Simulation summary

hexafluoroacetylacetone (enol) adsorbed on Mo(110), with half a layer of O in threefold hollows (2×1), coverage 0.89 per nm², intact by r²SCAN+rVV10 (remark: at best metastable, as a reacted form is lower in r2SCAN+rVV10) => closest bonding distance of adsorbate C to surface Mo 2.38 Å, closest bonding distance of adsorbate O to surface Mo 2.13 Å, largest change in d(C–O) from the free to the adsorbed molecule 0.148 Å, largest change in C-C bond length on adsorption 0.118 Å, largest change in d(O–H) from the free to the adsorbed molecule -0.029 Å